Computed values

formula  symmetry  method  result
rhombohedral Ag2MnO6Se  R3, no. 146  HSE06 hybrid DFT  computed band gap 2.0 eV
trigonal Ga3Ge2O14Sr3Ta  P321, no. 150  MACE-MPA-0 (machine-learned potential)  shear modulus (Hill average) 40.32 GPa; Young's modulus (Hill average) 104.5 GPa; elastic constant C11 125.8 GPa; elastic constant C12 57.51 GPa; elastic constant C13 59.84 GPa; elastic constant C33 171.9 GPa
orthorhombic B3CaO7V  Cmme, no. 67  r2SCAN meta-GGA  magnetic moment 0.0 μB/atom
tetragonal Co4Mn3  I4/mmm, no. 139  DFT (PBEsol)  magnetic moment 1.9 μB/atom